Simulation summary

r²SCAN gives interstitial H in amorphous In-W-Zn oxide (In:W:Zn = 3:1:2) (charge -1, with H bonded to In at 1.91 Å, In at 2.28 Å, and 2.73 Å from the nearest O) (remark: a learned potential made the glass; this method's wavenumbers just missed their lab check) a highest harmonic wavenumber of H of 1230 cm-1 and a Bader charge of H of -0.50 e.

r²SCAN predicts that interstitial H in non-crystalline Sn-Zn oxide of metal ratio Sn:Zn = 1:2 (charge -1, with H bonded to Sn at 1.82 Å, Zn at 1.85 Å, and 2.67 Å from the nearest O) (remark: a learned potential made the glass; this method's wavenumbers just missed their lab check) has a highest harmonic wavenumber of H of 1504 cm-1 and a Bader charge of H of -0.43 e.

r²SCAN gives interstitial H in non-crystalline In-Zn oxide of metal ratio In:Zn = 5:1 (charge -1, with H bonded to Zn at 1.74 Å, In at 2.17 Å, In at 2.36 Å, and 2.69 Å from the nearest O) (remark: a learned potential made the glass; this method's wavenumbers just missed their lab check) a highest harmonic wavenumber of H of 1234 cm-1 and a Bader charge of H of -0.50 e.

r²SCAN gives interstitial H in amorphous Sn-Zn oxide (Sn:Zn = 1:1) (charge -1, with H bonded to Zn at 1.58 Å, Zn at 1.67 Å, and 2.47 Å from the nearest O) (remark: a learned potential made the glass; this method's wavenumbers just missed their lab check) a highest harmonic wavenumber of H of 1908 cm-1 and a Bader charge of H of -0.41 e.